crystal & symmetry & functional & n(Ce 5d) per atom summed over filled states & n(Ce 4f) per atom summed over filled states & occupied Ce 4f band center relative to the valence band maximum [eV] & n(Tb 5d) per atom summed over filled states & n(S 3p) per atom summed over filled states & occupied S 3p band center relative to the valence band maximum [eV] \\
\hline
Na4Ce3TbS8 & R-3m & r2SCAN meta-GGA & 1.7 & 1.2 & -0.34 & 1.7 & 4.8 & -3.20 \\